{"formula": "V_O–H complex near the a-HfO2/a-InGaZnO4 interface", "case": "1.9 Å into the a-HfO2 from interface 1", "xc": "r2SCAN meta-GGA", "remark": "one site in one model; includes a wider rearrangement of the stack; a lower structure may be missing; the passivant doesn't stay bonded at the defect; not checked against measurements", "energy to release H to an interstitial site 5.6 Å into amorphous HfO2, Fermi level at the VBM of amorphous InGaZnO4 [eV]": 0.36, "H dissociation energy to interstitial H 5.6 Å into a-HfO2, E_F at the CBM of a-InGaZnO4 [eV]": 0.36}